Simulation summary

Crystal, Symmetry, System, Method, Result
FeNi5As, P4/mmm, under an applied pressure of 2.5 GPa, HSE06, calculated VBM–CBM gap 0.0 eV
Mg2Ta2O7, C2/m, uniaxial [100] strain of -1.5%, GAM, me* 1.94 m_0
Mn3Pt5, P2/m, -, PBEsol+DMFT, largest long-lived d-shell local moment in the paramagnetic state 3.967 Bohr magnetons; maximum equal-time d-shell moment 4.069 Bohr magnetons
MoCo5, Cmmm, -, r2SCAN, electronic density of states near the Fermi level (within about 0.2 eV) 0.926 states/eV per atom; electron spin polarization in an energy window around EF -32.93 %; max. atomic spin moment ms 1.721 Bohr magnetons